First-principles data

Q: What does r2SCAN ΔSCF on r2SCAN+rVV10 geometries give for an F atom (in F5Mo; bonded to Mo, and to Al of the surface; one of 3 alike) of the adsorbed product of the step MoF6 → MoF5* + F* on Al2O3(0001) (α phase, clean surface) (0.73 nm⁻² coverage) (remark: its lab check passed, but had no case like this; the product may have lower forms; less sure, as electrons probably drifted into a level that the hole pulls down)?
A: The core-level F 1s binding energy (from the vacuum level of the adsorbate-free surface, calibrated to one measured line) is 690.89 eV.

Task: estimate the PBEsol ΔSCF on r2SCAN+rVV10 geometries result for an F atom (bonded to Hf, and to Mo of the surface; one of 2 alike) of intact adsorbed HfF4 on p(2×1)-O/Mo(110) (0.5 ML, threefold hollow) (0.89 nm⁻² coverage) (remark: its lab check passed, but had no case like this).
Answer: core-level F 1s binding energy (from the Fermi level, calibrated to one measured line) 684.56 eV

Q: What does HSE06 ΔSCF on r2SCAN+rVV10 geometries give for an F atom (bonded to B; one of 3 alike) of intact adsorbed BF3 on dried amorphous SiO2 substrate with exposed, strained silicon sites and 1.4 × 10¹⁴ free OH groups per cm² (0.69 nm⁻² coverage) (remark: its lab check passed, but had no case like this; one small patch, and a learned potential made the glass; the surface is metastable, as it has a lower form; at best metastable, as a reacted form is lower)?
A: The core-level F 1s binding energy (from the vacuum level of the adsorbate-free surface, calibrated to one measured line) is 691.25 eV.

Q: What does r2SCAN ΔSCF on r2SCAN+rVV10 geometries give for an F atom (bonded to B, and to Hf of the surface) of intact adsorbed BF3 on amorphous HfO2 with 6.7 OH per nm² (coverage 0.84 per nm²) (remark: its lab check passed, but had no case like this; one small patch, and a learned potential made the glass; a bond of the surface opens)?
A: The core-level F 1s binding energy (from the vacuum level of the adsorbate-free surface, calibrated to one measured line) is 690.71 eV.

Task: estimate the r2SCAN ΔSCF on r2SCAN+rVV10 geometries result for an F atom (bonded to B; one of 2 alike) of intact adsorbed BF3 on Ru(0001)-(2×2) with 0.25 ML of O in hcp sites (0.99 nm⁻² coverage) (remark: its lab check passed, but had no case like this).
Answer: core-level F 1s binding energy (from the Fermi level, calibrated to one measured line) 685.25 eV

Q: What does HSE06 ΔSCF on r2SCAN+rVV10 geometries give for an F atom (bonded to Si of the surface; one of 2 alike) of reacted F2 (split into 2 × F (on Si)) on H-covered Si(100)-p(2×1) with all dimers doubly occupied (one H per dimer Si) (0.85 nm⁻² coverage) (remark: other products may be lower)?
A: The core-level F 1s binding energy (from the vacuum level of the adsorbate-free surface, calibrated to one measured line) is 690.61 eV.